Q: What does r2SCAN give for Th3Tl5 (Cmcm)?
A: The NN Tl–Tl separation is 3.10 Å and the Th–Tl nearest-neighbor distance is 3.15 Å.

Task: estimate the r2SCAN shifted to the HSE06 gap + SOC result for Rb2HfI2Cl4 (I4/mmm).
Answer: ordinary refractive index at 589 nm 1.87 and refractive index nc at 589 nm 1.99

Q: What does r2SCAN give for CScSnZr2 (P4/mmm)?
A: The avg. Bader charge (Sc) is 1.48 e, the avg. Bader charge (Zr) is 1.35 e, the avg. Bader charge (Sn) is -1.85 e and the avg. Bader charge (C) is -2.33 e.

Task: estimate the r2SCAN result for CrRh4Zn3 (P4/mmm) (remark: metallic, and in good metals electrons carry most of the heat).
Answer: Pugh's ductility index (B/G) 2.28, longitudinal speed of sound 5.55 km s⁻¹, S-wave velocity VS 2.92 km s⁻¹, mean sound speed 3.27 km s⁻¹, ΘD 410 K and κph,min 1.1 W m⁻¹ K⁻¹

Q: What does r2SCAN+rVV10 give for α-O2Se?
A: The me* is 0.73 m0.

Q: What does r2SCAN give for Au6Cu6La (Immm)?
A: The average interband ε₂ between 800 and 2500 nm is 55.

Task: estimate the r2SCAN+rVV10 result for Br5CLa3 (C2/c).
Answer: calculated band gap Eg 2.5 eV

Task: estimate the r2SCAN+rVV10 result for C6H15Cl3N3Sc (P21/m).
Answer: formation energy relative to the convex hull 160 meV atom⁻¹, E_coh 4.19 eV/atom and mass density 1.52 g cm⁻³

Task: estimate the r2SCAN result for Ba5Br2O9Os2 (P63/mmc).
Answer: magnitude of ms(Os) with SOC 1.01 Bohr magnetons

Q: What does HSE06 give for Na2LiCdCl5 (Cmc21)?
A: The calculated smallest valence-to-conduction band separation at the same k-point is 5.28 eV and the calculated SOC-corrected band gap is 5.13 eV.

Task: estimate the r2SCAN+rVV10 result for ClH2O2Yb (Pnma).
Answer: net magnetic moment μ 0.0 μB/atom

Task: estimate the r2SCAN result for AlMoTi2 (P4/mmm).
Answer: interband part of Im ε(ω) at a photon energy of 3 eV 23 and interband part of Im ε(ω) at a photon energy of 5 eV 9.7